Computed values

## O3-NaScO2, +1.5% isotropic strain within the (0001) plane
CHGNet 0.3.0 (machine-learned potential) results
energy relative to the unstrained cell: 3.831 meV/atom
mean in-plane stress, positive in tension: 3.191 GPa

## MgCdZnO3 [Cm, no. 8], -3% isotropic strain within the (001) plane
PBE results
energy relative to the unstrained cell: 11.30 meV/atom
mean in-plane stress, positive in tension: -4.397 GPa

## TiWO5 [Amm2]
PBE results
density of states within about 0.2 eV of the Fermi level: 0.077 states/eV per atom

## GaC [P6_3/mmc, no. 194]
PBE results
remark: doubtful; without LO-TO splitting
highest zone-center phonon frequency: 573 cm⁻¹

## Pt2PdNiSi4 [Pm, no. 6], +2% strain applied along the [001] axis
PBE results
longest distance from Ni to its first shell of neighbours: 2.912 Å
mean transverse strain: -0.680 %

## LaAlO3 [I4/mcm, no. 140], +3% strain applied along the [001] axis
PBE results
remark: without LO-TO splitting
highest zone-center phonon frequency: 716 cm⁻¹

## rutile (TiO2), -1.5% isotropic strain within the (110) plane
PBEsol results
energy relative to the unstrained cell: 9.323 meV/atom
mean in-plane stress, positive in tension: -9.937 GPa

## AlBNP [P-6m2], -2.4% biaxial strain in the (0001) plane, other dimensions held
PBE+D3(BJ) results
lowest optical phonon at the zone centre (negative if imaginary): 51.39 cm⁻¹

## Ir5Co3Al8 [Amm2], +2% biaxial strain in the (100) plane, other dimensions held
LDA results
mean distance to the nearest neighbour: 2.532 Å
shortest distance from Co to its first shell of neighbours: 2.474 Å
longest distance from Co to its first shell of neighbours: 3.003 Å

## ZrMoCS [P3m1], P3m1 order with 50% unlike pairs
PET-MAD-S 1.6 (machine-learned potential) results
volume: 14.2 Å³ per atom

## ordered In0.4Ga0.6P [C2, no. 5]
PET-MAD-S 1.6+D3(BJ) (machine-learned potential) results
shear modulus (Hill average): 42.20 GPa
Young's modulus (Hill average): 106.7 GPa
Poisson's ratio (Hill average): 0.264
Vickers hardness (empirical estimate): 6.372 GPa
longitudinal speed of sound in a polycrystal: 5.410 km/s
transverse speed of sound in a polycrystal: 3.065 km/s

## RuCrCN [P6_3mc, no. 186]
AM05 results
volume: 8.9 Å³ per atom

## Na3TaNb2O9 [Cmmm, no. 65]
PBEsol results
remark: doubtful
mean electron effective mass: 0.39 electron masses

## RuNiAl2 [P4/mmm, no. 123]
PBEsol results
lattice constant a: 2.971 Å
lattice constant c: 5.673 Å
density: 7.090 g/cm³
mean distance to the nearest neighbour: 2.533 Å
shortest distance from Al to its first shell of neighbours: 2.532 Å
longest distance from Al to its first shell of neighbours: 2.971 Å

## B2 W0.5Mo0.5
PBEsol results
density of states within about 0.2 eV of the Fermi level: 0.521 states/eV per atom
mean Fermi velocity: 6.400 10⁵ m/s

## C54-TiSi2, +2% strain applied along the [010] axis
LDA results
density of states within about 0.2 eV of the Fermi level: 0.373 states/eV per atom
energy relative to the unstrained cell: 5.388 meV/atom
uniaxial stress, positive in tension: 6.221 GPa